Crystal	Case	Functional	Remark	Result
N2H4(ads) → NH2NH(ads) + H(ads) on chd-precovered (1.9 nm⁻²) Ru(0001)	1.59 nm² cell, chd: 1,3-cyclohexadiene	rev-vdW-DF2	this method missed its lab check on clean surfaces' barriers	E_a from the adsorbed reactant 0.75 eV; reverse activation energy relative to the separately adsorbed products 1.60 eV
reaction Hdmap* → dmap* + H* on Al-terminated NiAl(100)	Hdmap: 1-dimethylamino-2-propanol, dmap: 1-dimethylamino-2-propoxide	rev-vdW-DF2	this method missed its lab check	E_a from the adsorbed reactant 0.12 eV; TS energy vs. gas-phase reactant -1.50 eV
the reaction RhCp(CO)* → Rh(Cp)* + CO* on Rh(100)	-	RPBE//rev-vdW-DF2	a ligand is bound by another atom than usual; an adsorbate's ring lies on the surface, and has nearly left its metal	E_a from the adsorbed reactant 0.00 eV
reaction Ir(C2H4)2(acac)* → Ir(C2H4)2* + acac* on Ir(211) precovered with 7.7 CO per nm²	1.82 nm² cell, acac: acetylacetonate	rev-vdW-DF2	this method missed its lab check on clean surfaces' barriers; the barrier may be too high, as the path starts above the reactants' lowest state; DFT didn't follow the whole path	E_a from the adsorbed reactant 0.40 eV; TS energy vs. gas-phase reactant -0.53 eV
CH3CH(CH3)OH* → CH3CH(CH2)OH* + H* on Mo(110) precovered with 1.8 CH2CHCHCH2/nm²	1.12 nm² surface supercell	RPBE//rev-vdW-DF2	the layer has a lower arrangement that the search missed; the reactant is unbound in this method, so this means little	E_a from the adsorbed reactant 0.84 eV
reaction Hf(MeCp)(NH2)* → Hf(MeCp)* + NH2* on Hf/N-terminated HfN(100)	-	RPBE//rev-vdW-DF2	-	E_a from the adsorbed reactant 1.24 eV
reaction SiH2I2* → SiHI2* + H* on Si-terminated CoSi2(111) precovered with 1.8 PF3 per nm²	1.12 nm² surface supercell	rev-vdW-DF2	this method missed its lab check on clean surfaces' barriers	E_a from the adsorbed reactant 0.52 eV; reverse activation energy relative to the separately adsorbed products 1.50 eV
the reaction Cu(hfac)(cod)* → Cu(cyclo[CCH2CH2CHCHCH2CH2CH])(hfac)* + H* on Al-terminated θ-CuAl2(001) precovered with 15.9 Al per nm²	1.83 nm² cell, cod: 1,5-cyclooctadiene, hfac: hexafluoroacetylacetonate	optB88-vdW//rev-vdW-DF2	the same calculation in rev-vdW-DF2 missed its lab check on clean surfaces' barriers; the surface itself rearranges	E_a from the adsorbed reactant 1.67 eV; TS energy vs. gas-phase reactant -1.59 eV
Ru(C2H5)F4* dissociation to Ru(C2H4)F4* + H* on the RuAl(110) surface exposing both Al and Ru	-	RPBE//rev-vdW-DF2	-	E_a from the adsorbed reactant 1.33 eV
the reaction Al(C2H5)3Br* → Al(C2H5)2Br* + C2H5* on Al-terminated D023-ZrAl3(110)	-	rev-vdW-DF2	this method missed its lab check	E_a from the adsorbed reactant 0.32 eV